{"compound": "La1 Lu7 O28 Si8", "space_group": "P1, no. 1", "method": "HSE06 hybrid DFT", "calculated electronic band gap [eV]": 6.85}
{"compound": "Ni2InSn3 intermetallic", "space_group": "P42/mcm, no. 132", "method": "r2SCAN meta-GGA", "calculated electronic band gap [eV]": 0.00}
{"compound": "Al2 As2 Ga2 N1 P1", "space_group": "C2, no. 5", "method": "HSE06 hybrid DFT", "calculated electronic band gap [eV]": 1.23}
{"compound": "Mg2HgZnTe4", "space_group": "P3m1", "system": "(11-20) surface, 11.2 Å film", "method": "SG4", "calculated electronic band gap [eV]": 1.45}
{"compound": "HfZrAuAg intermetallic", "space_group": "P4mm, no. 99", "method": "HSE06 hybrid DFT", "calculated electronic band gap [eV]": 0.00}
{"compound": "Ru4Rh5 intermetallic", "space_group": "I4/mmm, no. 139", "system": "(1 1 0)-oriented surface, 11.3 Å film", "method": "r2SCAN+rVV10", "calculated electronic band gap [eV]": 0.00}
{"compound": "LaRhGa intermetallic", "space_group": "P63/mmc, no. 194", "system": "(11-20)-oriented surface, 8.7 Å film", "method": "SOGGA", "calculated electronic band gap [eV]": 0.00}
{"compound": "Sn2ZrF8 (tin zirconium fluoride)", "space_group": "C2/m, no. 12", "system": "two-dimensional (2D) nanosheet, 1 layer", "method": "HSE06 hybrid DFT", "calculated electronic band gap [eV]": 5.73}
{"compound": "As2 Se3", "space_group": "P-3m1, no. 164", "system": "two-dimensional (2D) nanosheet, 2 layers", "method": "DFT-LDA", "calculated electronic band gap [eV]": 0.50, "measured": "bulk As2 Se3 (amorphous): optical gap = 1.76 eV (300 K, liquid quenched)"}
{"compound": "Sr2CrN3 (strontium chromium nitride)", "space_group": "P-1, no. 2", "system": "(0 0 1)-oriented surface, 18.1 Å film", "method": "DFT (PBEsol)", "calculated electronic band gap [eV]": 0.80}
{"compound": "NaCuF3 (sodium copper fluoride)", "space_group": "Pnma, no. 62", "method": "HSE12s", "calculated electronic band gap [eV]": 6.20}
{"compound": "LaYSi2 (lanthanum yttrium silicide)", "space_group": "Amm2, no. 38", "method": "HSE06 hybrid DFT", "calculated electronic band gap [eV]": 0.00}
{"compound": "TiPt2CuAl2 intermetallic", "space_group": "P2/m, no. 10", "system": "(1 1 0)-oriented surface, 3.8 Å film", "method": "HSE06 hybrid DFT", "calculated electronic band gap [eV]": 0.00}
{"compound": "MgLa2Al intermetallic", "space_group": "P4/mmm, no. 123", "system": "(1 1 0)-oriented surface, 8.0 Å film", "method": "TASK", "calculated electronic band gap [eV]": 0.00}
{"compound": "RbAgO2", "space_group": "C2/c", "system": "(100) surface, 13.1 Å film", "method": "HSE06 hybrid DFT", "calculated electronic band gap [eV]": 2.40}
{"compound": "Y5PdIn4 intermetallic", "space_group": "P4/mmm, no. 123", "system": "(1 1 0)-oriented surface, 9.9 Å film", "method": "r2SCAN meta-GGA", "calculated electronic band gap [eV]": 0.00}